Ba4ZnAl (space group P4/mmm), neutral Al-on-Zn antisite, 24-atom cell by optB88-vdW -> D(E) averaged from about 0.4 eV below to about 0.4 eV above E_F 0.946 states/eV per atom
Sr₇In₃O₂ (space group P2/m), Fe atom occupying an In lattice site (next to 2 In and 10 Sr), 1 in 6 by MS-B86bl -> D(E) averaged from about 0.4 eV below to about 0.4 eV above E_F 0.470 states/eV per atom, spin polarization near the Fermi level -5.13 %, total magnetization of the cell 3.495 μB, maximum spin magnetic moment on a single atom 2.983 μB
Y₂Pt₂Pd₄B (space group I4/mmm), neutral missing Pd atom, 36-atom cell by PBEsol -> D(E) averaged from about 0.4 eV below to about 0.4 eV above E_F 0.345 states/eV per atom
Ca₃LaTi₄O₁₂ (space group Pm), Hf atom occupying a Ti lattice site (site 2 of 2), 1 in 8 by r2SCAN+D3(BJ)-ATM -> D(E) averaged from about 0.4 eV below to about 0.4 eV above E_F 0.230 states/eV per atom
Ir₃InAl₂ (space group P4/mmm), neutral Ir-on-Al antisite defect, 24-atom cell by r2SCAN-L -> D(E) averaged from about 0.4 eV below to about 0.4 eV above E_F 0.369 states/eV per atom
Cu3Ge (space group Pm-3m) by WC -> D(E) averaged from about 0.4 eV below to about 0.4 eV above E_F 0.334 states/eV per atom
Ni₃Zn (space group I4/mmm) by BEEF-vdW -> D(E) averaged from about 0.4 eV below to about 0.4 eV above E_F 1.076 states/eV per atom, spin polarization near the Fermi level -34.84 %, maximum spin magnetic moment on a single atom 0.361 μB
HfNi2Si2 (space group I4/mmm), Cd substituting for Hf, 1 in 5 by LDA -> D(E) averaged from about 0.4 eV below to about 0.4 eV above E_F 0.516 states/eV per atom
MgRh2Si (space group P4/mmm), neutral Rh-on-Si antisite, 32-atom cell by OFR2 -> D(E) averaged from about 0.4 eV below to about 0.4 eV above E_F 0.400 states/eV per atom
Fr₈Pd₄Sb₃As (space group Imm2) by r²SCAN -> D(E) averaged from about 0.4 eV below to about 0.4 eV above E_F 0.608 states/eV per atom, energy relative to the composition-weighted average of Fr₂PdAs and Fr₂PdSb in their Amm2 forms 6.774 meV per atom
PtPdSi (space group Pm), Ge atom occupying a Si lattice site (site 3 of 3), 1 in 12 by r²SCAN -> D(E) averaged from about 0.4 eV below to about 0.4 eV above E_F 0.207 states/eV per atom
W3ReSe8 (space group Imm2), P substituting for Se (site 4 of 4), 1 in 16 by HSE06 -> D(E) averaged from about 0.4 eV below to about 0.4 eV above E_F 0.147 states/eV per atom
Ta9ReSi17 (space group C2) by r2SCAN+SOC -> D(E) averaged from about 0.4 eV below to about 0.4 eV above E_F 0.332 states/eV per atom
Sb4AsTe7 (space group P-3m1), Ge substituting for As, 1 in 4 by BEEF-vdW (remark: doubtful) -> D(E) averaged from about 0.4 eV below to about 0.4 eV above E_F 0.332 states/eV per atom
B19 TiAu martensite, Hf atom occupying a Ti lattice site, 1 in 16 by optPBE-vdW -> D(E) averaged from about 0.4 eV below to about 0.4 eV above E_F 0.979 states/eV per atom, spin polarization near the Fermi level 14.79 %, total magnetization of the cell 14.14 μB, maximum spin magnetic moment on a single atom 0.752 μB
Ca₃Ag₂Zn₂P₄ (space group P-3m1) by BEEF-vdW -> D(E) averaged from about 0.4 eV below to about 0.4 eV above E_F 0.082 states/eV per atom
PdPt₂Sb₂ (space group R-3m), In atom occupying a Sb lattice site, 1 in 14 by PBEsol -> D(E) averaged from about 0.4 eV below to about 0.4 eV above E_F 0.405 states/eV per atom
Zr₅Sn₃Si (space group P6₃/mcm) by r²SCAN -> D(E) averaged from about 0.4 eV below to about 0.4 eV above E_F 0.550 states/eV per atom
Ca₂Au₃Ga₄Al (space group C222), Ge atom occupying a Ga lattice site (site 2 of 3), 1 in 12 by PBEsol -> D(E) averaged from about 0.4 eV below to about 0.4 eV above E_F 0.391 states/eV per atom
TiCo2Ni3Al4 (space group P4mm), Ge substituting for Al (site 3 of 4), 1 in 16 by HSE06 -> D(E) averaged from about 0.4 eV below to about 0.4 eV above E_F 0.419 states/eV per atom
ZrTi₃Ru₂ (space group P4/mmm) by HSE06 -> D(E) averaged from about 0.4 eV below to about 0.4 eV above E_F 0.550 states/eV per atom
ZrSc3N4 (space group Pm-3m), C substituting for N (next to 6 Sc), 1 in 16 by r²SCAN (remark: doubtful) -> D(E) averaged from about 0.4 eV below to about 0.4 eV above E_F 0.136 states/eV per atom
Ca₃Mg₂Ag (space group C2/m), neutral missing Mg atom (next to 2 Ag, 8 Ca and 4 Mg), 36-atom cell by r2SCAN+SOC -> D(E) averaged from about 0.4 eV below to about 0.4 eV above E_F 0.761 states/eV per atom
TiNbCAs (space group P-6m2), P atom occupying an As lattice site (next to 6 Ti), 1 in 8 by PBEsol -> D(E) averaged from about 0.4 eV below to about 0.4 eV above E_F 0.345 states/eV per atom